the intermediate in the aqueous oxidation of the Si-H bond of Si(SiH3)F2-H (a cluster model of silicon) by peracetic acid with HF, 3 further explicit waters, etchant at 1 mol/L, its parts already together, multistep oxidation; at this point: adduct by B3LYP-D4/C-PCM → Si–H distance to the leaving group 1.484 Å, d(Si–O) of the new bond 1.863 Å, new bond–leaving group bond angle 81 degrees
gas-phase formation of SiCl₃CH₃ and GaH(CH₃)₂ from SiHCl₃ and Ga(CH₃)₃ via ligand exchange by ωB97X-D3(BJ) → Si–H bond distance (reacting bond, first reactant) 1.47 Å, Mayer's bond order for the reacting silicon-hydrogen bond in the first-listed reactant 0.94, Hirshfeld charge of Si in the first reactant 0.35 e, separation between the Ga and C atoms of the second reactant's reacting bond 1.97 Å, second-reactant Mayer bond order for the Ga–C bond that undergoes reaction 1.03, Hirshfeld charge at the Ga center of the second reactant 0.52 e
the third transition state in the aqueous oxidation of the Si-H bond of SiH2(NH2)-H (a cluster model of hydrogen-rich nitride or polysilazane) by HO2⁻, 3 further explicit waters, etchant at 1 mol/L, multistep oxidation; at this point: Si-O forms by B3LYP-D4/C-PCM → Si–H distance to the leaving group 1.514 Å, imag. freq. (abs. value) 141 cm^-1, incipient Si–O bond length 2.498 Å, attack angle relative to the bond to the leaving group 174 degrees
transition state in the aqueous cleavage of the Si-H bond of Si(CH3)3-H (a cluster model of hydrogen-rich SiC or SiCO) by HF, 3 further explicit waters, etchant at 1 mol/L, direct path with no adduct; at this point: Si-F forms, Si-H breaks and 4 H transfers by B3LYP-D4/C-PCM → Si–H distance to the leaving group 1.644 Å, imag. freq. (abs. value) 590 cm^-1, incipient Si–F bond length 1.918 Å, attack angle relative to the bond to the leaving group 171 degrees
transition state of the gas-phase ligand exchange WH2Cp2 + SiH2I2 → WHCp2I + SiH3I, singlet PES by ωB97X-D3(BJ) → d(Si–H) of the forming bond 1.49 Å, Mayer bond order of the developing silicon–hydrogen bond 0.70
intermediate in the aqueous cleavage of the Si-H bond of Si(OSiH3)2(SiH3)-H (a cluster model of silicon's native oxide) by water (helped by H3PO4), 3 further explicit waters, etchant at 1 mol/L, associative path; at this point: adduct by B3LYP-D4/C-PCM → Si–H distance to the leaving group 1.494 Å
the gas-phase protolysis SiHCl2OH + H2O → SiCl2(OH)2 + H2 by ωB97X-D3(BJ) → Si–H bond distance (reacting bond, first reactant) 1.47 Å, Mayer's bond order for the reacting silicon-hydrogen bond in the first-listed reactant 0.95, Hirshfeld charge of Si in the first reactant 0.41 e, separation between the H and O atoms of the second reactant's reacting bond 0.96 Å, second-reactant Mayer bond order for the H–O bond that undergoes reaction 1.00
first transition state in the aqueous oxidation of the Si-H bond of Si(SiH3)3-H (a cluster model of silicon) by H2O2, 2 further explicit waters, etchant at 1 mol/L, multistep oxidation; at this point: Si-O forms by B3LYP-D4/C-PCM → Si–H distance to the leaving group 1.546 Å, imag. freq. (abs. value) 71 cm^-1, incipient Si–O bond length 2.191 Å, attack angle relative to the bond to the leaving group 174 degrees
transition state in the aqueous oxidation of the Si-H bond of SiH(GeH3)2-H (a cluster model of SiGe) by H2SO5, 3 further explicit waters, etchant at 1 mol/L, its parts already together, one-step oxidation; at this point: Si-O forms, H-O forms, Si-H breaks, O-O breaks and H transfer by B3LYP-D4/C-PCM → Si–H distance to the leaving group 1.588 Å, imag. freq. (abs. value) 779 cm^-1, incipient Si–O bond length 2.933 Å, attack angle relative to the bond to the leaving group 10 degrees
oxidative addition Ru(C₆H₆)(g) + SiHCl₃(g) → RuH(SiCl₃)(C₆H₆)(g) by ωB97X-D3(BJ) → separation between the Si and H atoms of the second reactant's reacting bond 1.47 Å, second-reactant Mayer bond order for the Si–H bond that undergoes reaction 0.94, Hirshfeld charge at the Si center of the second reactant 0.35 e
first transition state in the aqueous cleavage of the Si-H bond of SiH(GeH3)(OH)-H (a cluster model of SiGe) by OH⁻, 3 further explicit waters, etchant at 1 mol/L, associative path; at this point: Si-O forms by B3LYP-D4/C-PCM → Si–H distance to the leaving group 1.501 Å, imag. freq. (abs. value) 56 cm^-1, incipient Si–O bond length 2.696 Å, attack angle relative to the bond to the leaving group 178 degrees
intermediate in the aqueous cleavage of the Si-H bond of Si(GeH3)3-H (a cluster model of SiGe) by OH⁻ with N(CH3)4⁺, 3 further explicit waters, etchant at 1 mol/L, its parts already together, associative path; at this point: adduct by B3LYP-D4/C-PCM → Si–H distance to the leaving group 1.477 Å, d(Si–O) of the new bond 1.785 Å, new bond–leaving group bond angle 92 degrees